## bare amorphous HfO2, etch step *Hf + *OH + HF(g) → *Hf-F + H2O(g) (HF turning OH into H2O; once the site has reacted with 1 HF), 1.19 nm² cell
HSE06-D3(BJ)//r²SCAN+rVV10 results
remark: not checked against measurements; one patch of a glass that a learned potential made
energy of adsorption before the reaction step (negative if bound): -0.47 eV
ΔE (separated reactants → separated products): -0.04 eV
ΔE from separated reactants to adsorbed products, prior to desorption: -0.54 eV
product desorption energy: 0.51 eV

## H-covered Si(110) surface, apart from the reacting sites, reaction Ga(CH3)3(g) → Ga(CH3)2* + CH3* (dissociative adsorption) at two bonded surface atoms (bare Si and bare Si), 1.25 nm² simulation cell
RPBE//r²SCAN+rVV10 results
remark: not checked against measurements
energy of adsorption before reaction, with negative values for bound states: 0.09 eV
product energy referenced to the separated reactants: -1.78 eV

## α-cristobalite SiO$_2$ cut along the (101) plane and hydroxylated to 4.9 Q³ Si–OH groups per nm², etch step (*O)SiF3 + H2S(g) → *OH + SiF3(SH)(g) (H2S breaking the last Si-O back bond; once the site has reacted with 2 HF), lateral cell size: 1.63 nm²
HSE06-D3(BJ)//r²SCAN+rVV10 with a ωB97M-V cluster correction results
remark: not checked against measurements
energy change on adsorption of the intact reactant (negative if bound): -0.49 eV
ΔE$_{rxn}$ with reactants and products at infinite separation: 0.87 eV
reaction energy before product desorption (relative to isolated reactants): 0.29 eV
desorption energy of the gas-phase product: 0.58 eV

## H/Si$_{0.5}$Ge$_{0.5}$(100)-(2×1) at a coverage of one H on each dimer atom, etch step (*Ge)(*Si)Si(OH)2 + H2O(g) → (*Si)Si(OH)3 + *GeH (H2O breaking the Si-Ge back bond; once the site has reacted with 1 H2O), at the Si that starts bonded to O at 1.64, O at 1.65, Si at 2.36 and Ge at 2.40 Å, whose 2.40 Å bond breaks, 1.22 nm² cell
HSE06-D3(BJ)//r²SCAN+rVV10 results
remark: not checked against measurements; one random arrangement of the alloy
energy change on adsorption of the intact reactant (negative if bound): -0.47 eV
relative energy of the product (separated reactants = 0): -0.53 eV

## fluorinated α-Al$_2$O$_3$(0001) with 10.2 F/nm², ligand transfer F* + SiCl4 → Cl* + SiFCl3, which hands Cl to a top Al atom (originally bonded to 2 O and 2 F), in-plane supercell area: 1.37 nm2
r²SCAN+rVV10 results
remark: not checked against measurements; the starting site has a lower form
energy of adsorption before the reaction step (negative if bound): -0.39 eV
ΔE (separated reactants → separated products): -0.34 eV
ΔE from separated reactants to adsorbed products, prior to desorption: -0.87 eV
product desorption energy: 0.53 eV

## otherwise H-covered 4H-SiC(000-1) with bilayer steps, reaction C2H2(g) → C2H2* (addition to dangling bonds; one C atom bonds to each site) at an atom of a step's edge and a top atom bonded to it (bare Si and bare C), 2.62 nm² cell
RPBE//r²SCAN+rVV10 results
remark: not checked against measurements
energy of adsorption before reaction, with negative values for bound states: 0.11 eV
product energy referenced to the separated reactants: -2.14 eV

## unmodified ($\bar{1}$11) face of monoclinic-phase ZrO$_2$, etch step SF6(g) → F (on 1 Zr) + F (on 2 Zr) + SF4 (on 1 Zr), where the SF4 is held only through its F, with no bond from its S to the surface (SF6 breaking its S-F bond), in-plane supercell area: 1.33 nm2
rev-vdW-DF2//r²SCAN+rVV10 results
remark: not checked against measurements
energy of adsorption before the reaction step (negative if bound): -0.28 eV

## bare Ge(001)-(2×1) surface, biaxial strain −3.0%, reaction AsH3(g) → AsH2* + H* (dissociative adsorption) at the two atoms of one dimer (bare Ge and bare Ge), 2.41 nm² simulation cell
HSE06-D3(BJ)//r²SCAN+rVV10 results
remark: not checked against measurements
energy of adsorption before reaction, with negative values for bound states: -1.00 eV
product energy referenced to the separated reactants: -1.83 eV